DFT results

lonsdaleite (C) (P63/mmc) / GGA-PBEsol / shear modulus (Hill average) 532.8 GPa / Young's modulus (Hill average) 1147 GPa / elastic constant C11 1217 GPa / elastic constant C12 108.0 GPa / elastic constant C13 19.05 GPa [experimental value: C (diamond, Fd-3m): shear modulus = 535 GPa (isotropic average), Young's modulus = 1000 GPa (298 K)]
LuLaO₂S (P3m1) / SevenNet-l3i5 (machine-learned potential) / shear modulus (Hill average) 18.81 GPa / Young's modulus (Hill average) 49.44 GPa / elastic constant C11 114.5 GPa / elastic constant C12 64.03 GPa / elastic constant C13 20.56 GPa / elastic constant C33 39.87 GPa